Calculated properties

Calculations on Y2Sn5 [Pmmn] with DFT (r2SCAN) yield an abs. cross section per particle volume (small sphere in water, 400–700 nm) of 16 μm²/μm³ and an abs. cross section per particle volume (small sphere in water, 700–1350 nm) of 3.9 μm²/μm³.

With DFT (r2SCAN), we obtain for V6Al2Sn [C2/m] (remark: metallic, and in good metals electrons carry most of the heat) a Pugh's ratio B/G of 1.63, a longitudinal wave velocity of 5.86 km/s, a speed of sound (transverse waves) of 3.40 km/s, a mean sound speed of 3.78 km/s, a Debye characteristic temperature of 457 K and a κ_min of 1.2 W m⁻¹ K⁻¹.

Calculations on AgPd2Ba6 [#162] with DFT (r2SCAN) yield a density of states at the Fermi energy of 0.58 per eV per atom.

Calculations on C14H15NO2S2 [P21] with hybrid DFT (HSE06) yield a calculated Eg (direct) of 4.59 eV and a calculated SOC-corrected band gap of 4.57 eV.

Calculations on In2Bi [Cmcm] with r2SCAN+rVV10 yield an unscreened Drude plasma energy of 7.09 eV, a lowest of the three principal unscreened plasma energies of 6.67 eV, a first (lowest) plasmon energy of 12.16 eV, a −Re(ε)/Im(ε) at a wavelength of 633 nm of 0.64, an opaque-surface solar absorptance α_sol of 21 % and a daylight transmittance of a 10 nm film of 13 %.

Calculations on C16H20Cl2CuN8O6 [#2] with r2SCAN+rVV10 yield an energy separation to the next valence band of the same spin of 0.69 eV and an energy separation between the spin-up and spin-down valence-band maxima of 0.14 eV.

Calculations on Al3RuY [#221] with DFT (r2SCAN) yield a Bader volume averaged over Y sites of 15.0 Å3, a Bader volume averaged over Ru sites of 32.5 Å3 and a Bader volume averaged over Al sites of 13.4 Å3.

Calculations on Y6PTe3S2 [#12] with r2SCAN+rVV10 yield a ⟨q_Bader⟩(Y) of 1.69 e, a ⟨q_Bader⟩(P) of -2.27 e, a ⟨q_Bader⟩(Te) of -1.43 e and a ⟨q_Bader⟩(S) of -1.78 e.

With r2SCAN+rVV10, we obtain for UBaCsSe4 [#63] an EFG Vzz (Cs) of -1.61 ×10²¹ V/m², a quadrupole asymmetry parameter for cesium of 0.39, a size of the Cs NMR quadrupolar coupling CQ of 0.133 MHz, a highest Cs NQR frequency of 0.028 MHz, an EFG Vzz (Ba) of -4.04 ×10²¹ V/m² and a quadrupole asymmetry parameter for barium of 0.16.

Calculations on the 237Np Mössbauer resonance in AgNpO5Se [#2] with DFT (r2SCAN) yield a site-averaged isomer shift δIS (rel. to NpAl2) of -24 mm/s.

With DFT (r2SCAN), we obtain for VIrSrO6 [#5] a ⟨q_Bader⟩(Sr) of 1.71 e, a ⟨q_Bader⟩(Ir) of 2.06 e, a ⟨q_Bader⟩(V) of 2.31 e and a ⟨q_Bader⟩(O) of -1.01 e.

With hybrid DFT (HSE06), we obtain for Rb2SrTe2O6 [#166] a calculated VBM–CBM gap of 4.82 eV.